DFT results

Crystal	Space group	Case	measured	Theory	Remark	Result
In2Rh	No. 140	-	-	SCAN+rVV10	-	density of states within about 0.4 eV of the Fermi level 0.463 states/eV per atom
ordered YAs0.5Sb0.5	No. 156	-	-	AM05	doubtful: it includes the strain energy of another functional's geometry	energy of formation -1.32 eV per atom
CH3SiNO	No. 62	-	-	RS-DDH	-	calculated smallest direct gap 9.353 eV
Se6SnTe2Zr3	No. 1	P = 2 GPa	-	EV93	-	density of states within about 0.4 eV of the Fermi level 0.218 states/eV per atom
MoNb2S8Ta	No. 25	-	-	r²SCAN+D3(BJ)	-	longest distance from S to its first shell of neighbours 2.477 Å
ordered W0.5Mo0.5S0.5SeTe0.5	No. 156	-2% isotropic strain within the (0001) plane	-	r²SCAN+rVV10	doubtful: the gap is so narrow that the bands may be crossed or inverted	calculated band gap 0.03 eV
CSi	No. 156	-	CSi (6H, P63mc): hole mass 1 m_e (single overall value)	MGGAC	-	hole mass (harmonic mean over directions) 0.566 m_e
CdPd3	No. 221	-	-	HSE06 hybrid DFT	doubtful	mean Fermi velocity 6.039 10⁵ m/s
Li	No. 139	-	Li (bcc, Im-3m): longitudinal speed of sound 6.03 km/s (293 K); Li (phase not stated): Poisson's ratio 0.359 (83 K), transverse speed of sound 2820 m/s, or 2.82 km/s (83 K)	DFT (PBEsol)	-	elastic constant C13 12.31 GPa; elastic constant C33 16.44 GPa; elastic constant C44 11.32 GPa; Poisson's ratio (Hill average) 0.318; longitudinal speed of sound in a polycrystal 6.104 km/s; transverse speed of sound in a polycrystal 3.153 km/s
BaLaMn2S5	No. 123	ε_biax = +1.5% in the (001) plane, all other strains zero	-	r2SCAN meta-GGA	-	net moment 1.00 μB per atom
K2Fe2AlGaH12	C2	+3% biaxial strain in the (001) plane	-	r²SCANh	-	calculated band gap 2.83 eV
As2Mg6Mn	No. 189	-	-	PET-OMat-S (machine-learned potential)	-	energy of formation -0.16 eV per atom
BiSc5Te4	No. 71	-	-	HSE06 hybrid DFT	-	density of states within about 0.2 eV of the Fermi level 0.522 states/eV per atom
C7H5Br2NO2	No. 2	+2% [010] uniaxial strain	-	r²SCAN+D3(BJ)	-	longest distance from Br to its first shell of neighbours 1.898 Å; mean transverse strain -0.501 %
ordered In0.75Al0.25P0.5Sb0.5	No. 156	-0.5% isotropic strain within the (10-10) plane	-	r2SCAN meta-GGA	-	lattice constant c 14.24 Å; density 4.903 g/cm³; mean distance to the nearest neighbour 2.584 Å; shortest distance from In to its first shell of neighbours 2.557 Å; longest distance from In to its first shell of neighbours 2.825 Å; strain normal to the (10-10) plane 0.457 %
CaSeO3	P21/c	+1.5% biaxial strain in the (010) plane	-	DFT (PBEsol)	-	energy relative to the unstrained cell 1.790 meV/atom; mean in-plane stress, positive in tension 1.612 GPa